{"compound": "rutile tin(IV) oxide", "measured": "band gap = 3.5 eV (approximate)", "method": "PBE0@PBE", "calculated bandgap energy [eV]": 3.1}
{"compound": "Al2Ga4P3As3", "space_group": "P1", "system": "uniaxial [010] strain of -3%", "method": "HSEsol", "calculated bandgap energy [eV]": 1.6}
{"compound": "GeSe", "system": "sheet, +1.6% uniaxial strain in its plane, at right angles to a shortest lattice vector", "method": "HSE06@PBE", "calculated bandgap energy [eV]": 2.9}
{"compound": "CoAl3", "space_group": "Pm-3m", "method": "MEAM (force field)", "remark": "without LO-TO splitting", "highest phonon wavenumber at q = 0 (without LO–TO splitting) [cm⁻¹]": 400}
{"compound": "Heusler Ru2TiSn", "space_group": "Fm-3m", "system": "on the lattice of Ru2FeSn", "method": "MACE-MPA-0 (machine-learned potential)", "K0 [GPa]": 243}
{"compound": "IrPt2", "space_group": "Immm", "system": "+3% biaxial strain parallel to (001)", "method": "PET-OMAD-S (machine-learned potential)", "cell volume per atom [A^3/atom]": 15}
{"compound": "V6FePd", "space_group": "Pm-3", "method": "DFT-PBEsol", "DOS near EF (about ±0.2 eV) [states/eV per atom]": 0.806}
{"compound": "KAg2SbTe4", "space_group": "I-42m", "method": "DFT (LDA)", "heat of formation [eV per atom]": -0.1}